Calculated properties

Within HSE06@PBE, an atomically thin sheet of HfOSe is found to have a calculated direct gap Eg,dir of 2.698 eV.
hexagonal MoNbS2Se2 (P-6m2) was studied in LDA, where its density of states within about 0.2 eV of the Fermi energy equals 0.506 states/eV per atom.